Simulation summary

HfPd4In3 (space group I4/mmm), (100) surface, 4.6 Å film by DFT-HSE06 (remark: doubtful) → density of states within about 0.2 eV of the Fermi level 0.357 states/eV per atom
CaTiF6 (space group Fm-3m), (001) surface, 12.3 Å film by SOGGA → electron affinity 4.44 eV
L12 FePd3 (space group Pm-3m) by MS-B86bl → density of states within about 0.4 eV of the Fermi level 0.819 states/eV per atom, spin polarisation near the Fermi level -40.91 %, largest spin moment on one atom 3.417 μB; vs measured: ordered moment 2.86 μB (for Fe, ordered alloy, neutron diffraction)
NbTi₃O₈ (space group #8) by DFT-r2SCAN → lattice constant a 10.32 Å, lattice constant b 3.848 Å, lattice constant c 7.691 Å
ordered Mg₀.₇₅Zn₀.₂₅O (space group #215), N atom occupying an O lattice site, 1 in 16 by r2SCAN+D3(BJ) (remark: doubtful: it includes the strain energy of another functional's geometry) → substitution energy 5.99 eV
LaGa₆Al (space group #123), Tl atom occupying an Al lattice site, 1 in 4 by DFT-r2SCAN → substitution energy 1.15 eV
KLiAgVO₄ (space group #82) by PBEsol+U → mean electron effective mass 1.02 m_e
Zn2SiO4-V (space group Imma), Cu substituting for Si, 1 in 4 by AM05 (remark: doubtful: it includes the strain energy of another functional's geometry) → substitution energy 8.55 eV
orthorhombic AgGaS₂, (010) slab, 7.9 Å film by r2SCAN+D3(BJ)-ATM → electron affinity 3.94 eV
BaMg₄In₈ (space group #12), neutral H interstitial, 26-atom cell, from the pure elements by r2SCAN+SOC (remark: doubtful: it includes the strain energy of another functional's geometry) → formation energy 0.27 eV
Ti₂ZnSb₃ (space group #115), Au atom occupying a Zn lattice site, 1 in 4 by PET-OMAD-S (machine-learned potential) → substitution energy 0.08 eV
SbS₂ (space group #12), Bi atom occupying a Sb lattice site (site 2 of 2), 1 in 12 by SevenNet-0+D3(BJ) (machine-learned potential) → substitution energy -0.26 eV
δ-Pd2Al3 (space group P-3m1), Ir substituting for Al (6-fold site), 1 in 18 by DFT-PBEsol → substitution energy 2.65 eV
Cu₄Zn₈Sn (space group #12), neutral Cu-on-Zn antisite defect (10-fold site), 26-atom cell by DFT-r2SCAN → mean outward shift of the defect site's first shell of neighbours -0.037 Å, largest shift of a host atom 0.092 Å
Na2AuSn3 (space group P63/mmc), W substituting for Na (6-fold site), 1 in 8 by DFT-r2SCAN (remark: doubtful: the moment doesn't fit the electron count, so bands are partly filled on this k-mesh) → net spin moment of the cell 2.852 μB, largest spin moment on one atom 1.968 μB
D019 WIr3 (space group P63/mmc), (0001) surface, 4.4 Å film by DFT-PBEsol → surface energy 2.90 J/m2
VSn₃SSe₇ (space group #6), sheet, 1 layer by HSE06+D3(BJ) (remark: doubtful: this k-mesh is coarse for a metal) → electron affinity 5.84 eV
ordered Pb₃CdSe₀.₅Te₃.₅ (space group #6), neutral Cd-on-Pb antisite defect (site 6 of 6), 32-atom cell by DD-RSH-CAM → theoretical widest gap near the Fermi level 0.740 eV, theoretical gap between filled and empty levels 0.740 eV
Ca₂Pd₃Au (space group #166), neutral Au-on-Pd antisite defect, 24-atom cell by vdW-DF2 → density of states within about 0.4 eV of the Fermi level 0.410 states/eV per atom
ordered Ta₀.₅Nb₀.₅CuAl (space group #38), neutral Nb vacancy defect, 36-atom cell by vdW-DF3-opt1 (remark: doubtful: the average over energy may be far from the value at the Fermi level itself, and can even change the other way) → density of states within about 0.4 eV of the Fermi level 0.604 states/eV per atom
LiSr₂SiO₄F (space group #11), Sn atom occupying a Si lattice site, 1 in 4 by DFT-PBEsol → mean distance from the doped site to its 4 nearest neighbours 1.968 Å, change in volume per atom 4.061 %
WMoIrAg (space group #25), (010) slab, 20.2 Å film by DFT-HSE06 → theoretical band gap 0.00 eV
InGa₅Se₂S₄ (space group #8), sheet, 2 layers by HSE12 (remark: doubtful) → electron affinity 3.91 eV
InGa2Al2P5 (space group I-4m2), (100) surface, 7.8 Å film by DFT-HSE06 → theoretical smallest direct gap 2.298 eV